formula & case & functional & remark & C 1s chemical shift ΔE$_b$ against C with 3 H and one C as neighbours (the heavy one at 1.50 Å) in acetylacetone vapour [eV] \\
\hline
amorphous SiO$_2$ with 4.1 OH groups/nm² & C atom (in a molecule with no bond to the surface; bonded to 3 H and C; one of 2 alike) of intact adsorbed acetylacetone (enol), coverage 0.69 per nm² & PBEsol ΔSCF on r²SCAN+rVV10 geometries & not checked against measurements; one small patch, and a learned potential made the glass; the surface is metastable, as it has a lower form & -0.32 \\